IGZO (InGaZnO4) (P2/m, no. 10), Si–vacancy defect pair (Si_Ga–V_Ga), Ga and Zn ordered in rows, charge -1, spin 1/2, about C1 symmetry, nucleus: In with 6 O at 2.09 to 2.29 Å, 4.83 Å from the atom with the most spin; r2SCAN on HSE06 geometries (remark: this charge is never the stable one); e²Qq/h of ¹¹⁵In: 209 MHz; integrated spin magnetization in the atom's Voronoi volume: 0.000 electrons
bixbyite indium sesquioxide (Ia-3, no. 206), substitutional S impurity at the O site, charge +1, spin 1/2, about C1 symmetry, nucleus: In with 6 O at 2.11 to 2.33 Å, 4.58 Å from the atom with the most spin; PBEsol on HSE06 geometries (remark: this charge is never the stable one); e²Qq/h of ¹¹⁵In: 124 MHz; integrated spin magnetization in the atom's Voronoi volume: 0.006 electrons